First-principles data

With HSE06 ΔSCF on r2SCAN geometries, we obtain for a Ga atom (neighbours O at 1.87, 1.88 and 1.90 Å; H at 1.59 Å; nearest metal In at 2.97 Å; 1.54 Å from the defect) at an O vacancy holding one H (charge -1; as H on metal; the missing O was bonded to 3 Ga; nearest metals Ga at 1.5 Å, Ga at 2.1 Å, Ga at 2.4 Å, Ga at 3.7 Å and Ga at 3.8 Å) in amorphous indium gallium zinc oxide with an atomic ratio of In:Ga:Zn = 1:4:1 (remark: not checked against measurements; a learned potential made the glass; metals trap two of the electrons, and in HSE06 such forms are almost never as stable as charge +1; without the cell's charged background, about 0.2 eV higher per unit of positive charge) a XPS chemical shift ΔE_b of the Ga 2p level relative to its mean in the defect-free film of -0.26 eV.
Calculations on an O atom (neighbours Ga at 1.78 Å (which has 5 O), Ga at 1.78 Å (4 O); 3.88 Å from the defect) at an O vacancy (charge 0; the missing O was bonded to 2 In and 2 Ga; nearest metals Ga at 1.0 Å, Ga at 2.2 Å, In at 2.2 Å, In at 2.8 Å and Ga at 3.2 Å) in amorphous ternary oxide containing indium and gallium in a mole ratio of 1 to 5 with LAK with a full core hole on r2SCAN geometries (remark: such values missed their lab check; a learned potential made the glass) yield an O K-edge absorption onset shift relative to the same atom without the defect of -1.23 eV and a centre-of-gravity shift of the O K-edge absorption spectrum with respect to the same atom in the defect-free cell of -0.26 eV.
Calculations on the Sc–O complex (Sc_Si–Oᵢ) in 4H-SiC [#186] (4H polytype, charge 0, spin 1/2, on the quasi-cubic site of Si, about Cs symmetry, nucleus: Sc with 1 O at 2.03 Å and 5 C at 2.08 to 2.77 Å, part of the defect, 2.42 Å from the atom with the most spin) with DD-PBE0 on HSE06 geometries yield a ∫(ρ↑ − ρ↓) dV over the atom's Voronoi cell of 0.075 electrons.
Calculations on the gas-phase reaction SiH₂Cl₂ + PH₃ → PH₂SiH₂Cl + HCl with PBE0-D3(BJ)//ωB97X-D3(BJ) (remark: the same calculation in ωB97M-V missed its lab check on activation energies) yield an enthalpy of the singlet transition state relative to the separated reactants at 298 K of 124.9 kJ/mol.
Calculations on an In atom (bonded to 5 O; 3.24 Å from the defect) at interstitial H (charge -1; as H on metal; nearest metals Zn at 1.7 Å, In at 1.8 Å, Zn at 2.8 Å, Ga at 3.1 Å and In at 3.2 Å) in amorphous In-Ga-Zn oxide (In:Ga:Zn = 3:1:1) with r2SCAN (remark: not checked against measurements; a learned potential made the glass; usually not the lowest form at this charge; without the cell's charged background, about 0.2 eV higher per unit of positive charge; with the core hole its sign may differ) yield an initial-state ΔBE(In 1s) vs. the In mean in the defect-free film of 0.10 eV and an initial-state chemical shift of the In 1s XPS binding energy from the same atom's defect-free value of 0.09 eV.
Calculations on the Li–vacancy complex (LiGa–VO) in β-Ga₂O₃ [#12] (charge -1, spin 1/2, on the O site with 3 Ga at a mean 1.91 Å and the Ga site with 6 O at a mean 2.00 Å, about C1 symmetry, nucleus: O with 3 Ga at 1.84 to 1.95 Å, 3.53 Å from the atom with the most spin) with PBEsol on HSE06 geometries (remark: this charge is never the stable one) yield a Fermi contact hyperfine coupling a_iso of ¹⁷O of -14.4 MHz, an anisotropic part b of the ¹⁷O hyperfine interaction (A∥ = a_iso + 2b) of -2.21 MHz, a nuclear quadrupole coupling constant of ¹⁷O of 5.74 MHz and a ∫(ρ↑ − ρ↓) dV over the atom's Voronoi cell of 0.019 electrons.
With r2SCAN, we obtain for a Pt substitutional on In (PtIn) in ordered In₀.₅Al₀.₅P [#115] (remark: this charge state isn't settled) a Q_Bader(Pt), q = -1 of -0.28 e.
With r2SCAN with HSE06 band edges + a polaron self-interaction correction, we obtain for Hf on Mg's site in MgZn7Se8 [F-43m] (an ordered alloy) (remark: spin-orbit coupling matters here, and is left out; less sure for a partly filled d or f shell; the host's gap may be too narrow) a trap level E_t − E_v (2+/1+) of 1.78 eV and a trap depth E_c − E_t (2+/1+) of 0.72 eV.
Calculations on a Ga atom (bonded to 4 O at 1.79 to 1.89 Å) in amorphous ternary oxide containing indium and gallium in a mole ratio of 1 to 2 (defect-free, quenched sample 3) with HSE06 on r2SCAN geometries (remark: such values missed their lab check; a learned potential made the glass) yield a C_Q(⁷¹Ga) of -17.3 MHz.
With r2SCAN ΔSCF, we obtain for a Ga atom (neighbours O at 1.78, 1.79 and 1.83 Å; H at 1.70 Å; nearest metal Ga at 2.90 Å; 1.7 Å from the defect) at an O vacancy holding one H (charge +1; as H on metal; the missing O was bonded to 2 Ga and 1 Zn; nearest metals Ga at 2.0 Å, Ga at 2.0 Å, Zn at 2.6 Å, Ga at 3.1 Å and Ga at 3.3 Å) in amorphous ternary oxide containing gallium and zinc in a mole ratio of 5 to 1 (remark: not checked against measurements; a learned potential made the glass; without the cell's charged background, about 0.2 eV higher per unit of positive charge) a XPS chemical shift ΔE_b of the Ga 2p level relative to its mean in the defect-free film of 0.20 eV.
With RPBE on r2SCAN geometries, we obtain for a Nb substitutional on Al (NbAl) in Al₃Ti [#139] (the lowest of the inequivalent sites, rich limits set by the pure elements or spontaneous vacancies, ignoring other compounds) (remark: not checked against measurements) a heat of solution of bulk niobium at the Ti-rich limit of 0.03 eV and a heat of solution of bulk niobium at the Al-rich limit of 0.55 eV.
Calculations on a gain peak (mostly the antisymmetric C-H stretch of CH3 bonded to C) in the infrared difference spectrum (after less before, reacting groups only, field normal to the surface, 20 cm-1 line width) of the step O-HfCl3* + tBuOH → O-HfCl2(OtBu)* + HCl (earlier: HfCl4 binds at O-H and loses Cl as HCl) on α-cristobalite SiO2(101) with 4.9 single silanols per nm² (1.6 nm² cell) with r2SCAN+rVV10 (remark: such values missed their lab check in r2SCAN+rVV10; the product may have lower forms) yield a harmonic frequency of 3104 cm-1.